First-principles data

With PBE+D4, we obtain for the (10-10) surface of wurtzite ZnO (space group P63mc) (5.6 Å film) (remark: doubtful: it includes the strain energy of another functional's geometry) a surface energy per unit area of 1.12 J m⁻².

Calculations on the (100) surface of LaCuOSe (space group P4/nmm) (8.0 Å film) with PBE+U+D3 (remark: doubtful: it includes the strain energy of another functional's geometry) yield a surface energy per unit area of 1.19 J m⁻².

Calculations on a (100)-oriented surface of HfO2 (hafnia) (space group No. 137) (10.8-Å-thick slab) with MACE-MPA-0 (machine-learned potential) yield a surface energy per unit area of 1.01 J m⁻².

With DFT-PBE, we obtain for a (100)-oriented surface of SnSiO4 (space group No. 4) (9.3-Å-thick slab) a surface energy per unit area of 0.35 J m⁻².

Calculations on a (010)-oriented surface of Cu3In2AlO6 (space group No. 12) (4.8-Å-thick slab) with DFT-PBE yield a surface energy per unit area of 0.97 J m⁻².

With DFT-PBEsol, we obtain for the (100) surface of CoCuAl2 (space group Pmn21) (6.2 Å film) a surface energy per unit area of 1.66 J m⁻².

With DFT-PBEsol, we obtain for a (110)-oriented surface of TiNbGe4 (space group No. 22) (8.6-Å-thick slab) a surface energy per unit area of 2.02 J m⁻².

Calculations on a (11-20)-oriented surface of BaSi2 (barium disilicide) (space group No. 191) (12.3-Å-thick slab) with r2SCAN+SOC (remark: doubtful: it includes the strain energy of another functional's geometry) yield a surface energy per unit area of 0.31 J m⁻².

With DFT-PBEsol, we obtain for a (001)-oriented surface of Ga2Al2SiO8 (space group No. 12) (22.3-Å-thick slab) a surface energy per unit area of 1.76 J m⁻².

With PET-OMat-S (machine-learned potential), we obtain for a (11-20)-oriented surface of θ-tantalum nitride (space group No. 187) (10.2-Å-thick slab) a surface energy per unit area of 2.58 J m⁻².

With PET-OMat-S (machine-learned potential), we obtain for a (001)-oriented surface of CoNiSi2 (space group No. 4) (13.3-Å-thick slab) a surface energy per unit area of 1.14 J m⁻².

With MACE-MPA-0 (machine-learned potential), we obtain for a (100)-oriented surface of In2GaPAs2 (space group No. 44) (8.4-Å-thick slab) a surface energy per unit area of 0.48 J m⁻².

With SevenNet-0 (machine-learned potential), we obtain for a (100)-oriented surface of Mg3Zn2O5 (space group No. 12) (17.5-Å-thick slab) a surface energy per unit area of 2.22 J m⁻².

Calculations on the (001) surface of NaMgF3 (space group Pnma) (10.7 Å film) with DFT (r2SCAN) yield a surface energy per unit area of 0.80 J m⁻².

With MACE-MPA-0 (machine-learned potential), we obtain for the (001) surface of Rh (space group Fm-3m) (9.6 Å film) a surface energy per unit area of 2.38 J m⁻².

Calculations on the (11-20) surface of Al3P2As (space group P3m1) (9.8 Å film) with DFT (r2SCAN) (remark: doubtful: it includes the strain energy of another functional's geometry) yield a surface energy per unit area of 0.97 J m⁻².